Computed values

GaAs, Cr atom occupying a Ga lattice site, charge -1, spin 2, about Cs symmetry, nucleus: As with 3 Ga at 2.41 to 2.44 Å and 1 Cr at 2.48 Å, 2.48 Å from the atom with the most spin by HSE06 hybrid DFT (remark: the isotropic part lacks core polarization; in a test radical the isotropic part was over 25% off the all-electron value) → ⁷⁵As A-tensor principal value closest to zero -32.3 MHz, ⁷⁵As hyperfine principal component A_2 (ordered by magnitude) -33.4 MHz, arsenic-75 hyperfine tensor eigenvalue with the largest absolute value -51.1 MHz